Computed values

AM05 predicts that Mg2SiGeSb4 in I-4 has a formation energy of -0.02 eV/atom.